Calculated properties

According to r2SCAN, the (0001) surface of Sr10(PO4)6S (P-3) (ending in Sr over 3 O) has an outer atoms move out from slab middle (Sr) of -0.15 Å.
At the r2SCAN level, the (103) facet of NdAu2Ge2 (I4/mmm, no. 139) (terminated by Au over Ge) shows a surface energy of 0.63 J/m2.
According to r2SCAN with HSE06 band edges, Vac_{O} in M'-type yttrium tantalate (site 4g at 0.27 0.44 0.99, in the growth that favours it most) has a formation energy with Fermi level in mid gap of -0.12 eV.
At the r2SCAN with HSE06 band edges level, H_{i} in strontium orthogermanate (Pna21, no. 33) (in the growth that favours it most) shows a formation energy with Fermi level in mid gap of 0.64 eV.
At the r2SCAN with HSE06 band edges level, Sb_{Sn} in chalcopyrite MgSnP2 shows a unpaired electrons (charge +1) of 0.00, a unpaired electrons (charge 0) of 1 and a unpaired electrons (charge -1) of 0.00.
According to HSE06, Fe on Ga's site in GaAlSb2 (I-42d) has a transition level above valence band (0/-1) of 0.22 eV and a transition level below conduction band (0/-1) of 1.20 eV.
At the r2SCAN with HSE06 band edges level, Vac_{O} in SrGeTeO6 (P312, no. 149) (remark: further charges may be stable) shows a unpaired electrons (charge +2) of 0.00, a unpaired electrons (charge +1) of 1 and a unpaired electrons (charge 0) of 0.00.
According to r2SCAN, the (010) facet of wollastonite (calcium metasilicate) (P-1, no. 2) (terminated by Si over CaO) has a surface energy of 1.32 J/m2.
According to r2SCAN, the (011) facet of CuSi2P3 (Imm2, no. 44) (terminated by P over Si) has a work function of 4.38 eV.
At the HSE06 level, Vac_{Te} in ordered AgGaTe0.5S1.5 (C2, no. 5) shows a transition level above valence band (+2/0) of 0.99 eV, a transition level below conduction band (+2/0) of 0.92 eV, a transition level above valence band (0/-1) of 1.25 eV, a transition level below conduction band (0/-1) of 0.67 eV, a transition level above valence band (-1/-2) of 1.67 eV and a transition level below conduction band (-1/-2) of 0.25 eV.
According to r2SCAN, the (101) surface of PrNi2P2 (I4/mmm) (ending in P over Ni) has a tensile surface stress averaged over directions of 1.2 N/m.
According to r2SCAN, the (010) surface of Ca2HfS4 (Cmmm) (ending in S over 2 Ca, from the bulk band edges) has an ionization energy of 5.40 eV.
At the r2SCAN level, the (100) facet of ordered Mg0.5Zn0.5Ag (Fm-3m, no. 225) (terminated by MgZn over 2 Ag) shows a work function of 3.37 eV.
According to r2SCAN+rVV10 with HSE06 band edges, Vac_{Ga} in AgMg2GaTe4 (I-42m, no. 121) has a unpaired electrons (charge +2) of 1, a unpaired electrons (charge +1) of 0.00, a unpaired electrons (charge 0) of 1, a unpaired electrons (charge -1) of 2, a unpaired electrons (charge -2) of 1 and a unpaired electrons (charge -3) of 0.00.
According to r2SCAN, the (0001) facet of LaNiCuAl (R3m, no. 160) (terminated by Cu over Al and, on the other side, terminated by La over Ni) has a mean surface energy of 1.15 J/m² and a mean tensile surface stress averaged over directions of 1.0 N/m.
According to r2SCAN, the (110) facet of MgInCr4Se8 (F-43m, no. 216) (terminated by half a layer of Se over MgInCr2Se4, 2 Se and Cr) has a work function of 5.15 eV.
According to r2SCAN, the (010) facet of NbCo2B (P21/c, no. 14) (terminated by 2 Co over NbB) has a surface energy of 3.20 J/m2.
At the r2SCAN level, a random mixed crystal of Sc0.5Y0.5Ni4As2 (P42/mnm, no. 136) shows a volume of 13.5 Å³/atom.
At the r2SCAN with HSE06 band edges level, Mn_{Zr} in Ba2Zr7O16 (R-3, no. 148) (site 3a at 0 0 0) shows a unpaired electrons (charge +3) of 2, a unpaired electrons (charge 0) of 3, a unpaired electrons (charge -1) of 4 and a unpaired electrons (charge -2) of 5.
According to r2SCAN, the Vac_{Mg}–Al_{Mg} complex in magnesium oxide has a transition level above valence band (+2/+1) of -0.39 eV, a transition level above valence band (+1/0) of -0.07 eV and a transition level above valence band (0/-1) of 0.31 eV.
According to HSE06, Vac_{N} in wurtzite-derived Zn3WN4 (site 2a at 0 0.14 0.62) (remark: further charges may be stable) has a transition level above valence band (+2/+1) of 0.49 eV, a transition level below conduction band (+2/+1) of 3.35 eV, a transition level above valence band (+1/0) of 2.43 eV, a transition level below conduction band (+1/0) of 1.41 eV, a transition level above valence band (0/-1) of 2.79 eV and a transition level below conduction band (0/-1) of 1.05 eV.
According to r2SCAN+rVV10, Sr2Bi2Te5 (P-3m1, no. 164) has an exfoliation energy of 18.4 meV/Å², an exfoliation energy of 36 meV/atom and a layer ionisation energy of 5.95 eV.
According to r2SCAN, the (0001) facet of Ba3SrNb2O9 (P63/m, no. 176) (terminated by half a layer of Sr over 3 O) has a tensile surface stress averaged over directions of 0.1 N/m.
According to r2SCAN, the (110) surface of FeIr7 (Fm-3m) (ending in 4 Ir over FeIr3) has a work function of 4.77 eV.